| compound | system | functional | remark | result |
|---|---|---|---|---|
| amorphous SiO2 with 4.1 Si-CH3 per nm² | surface C atom (bonded to 3 H, and to O of the adsorbate; 2.7 Å above the adsorbate-free surface's top heavy atom) beside reacted RuO4 (turned into CH3O4Ru (with CH3 from the slab, on Si)), coverage 0.69 per nm² | r2SCAN ΔSCF on r2SCAN+rVV10 geometries | its lab check passed, but had no case like this; one small patch, and a learned potential made the glass; other products may be lower | C 1s core-electron binding energy (CEBE) from the adsorbate-free substrate's vacuum level on a scale anchored to one measured line 291.54 eV |
| isolated slab with 5 metal-atom layers built from bulk antipolar Pbca HfO2 in the (211) orientation | reference cell for hkl: 10.0 × 5.2 × 5.0 Å, adsorbate loading per face: 8 H2O per 89 Å² | LDA on r2SCAN+rVV10 geometries | not checked against measurements; some molecules are loosely bound and turn easily; sensitive to the arrangement of H | magnitude of the vacuum-level offset between the two faces 0.01 eV |
| Ni/Si-terminated NiSi(111) with adsorbed CH2CN | - | optB88-vdW//rev-vdW-DF2 | the same calculation in rev-vdW-DF2 missed its lab check | E_form (ref. CH4(g), NH3(g), H2(g)) 1.97 eV |
| α-Al2O3 | - | r2SCAN+rVV10//rev-vdW-DF2 | not checked against measurements | harmonic formation enthalpy at 298 K relative to solid Al and gaseous O2 at 1 bar -3.347 eV/atom |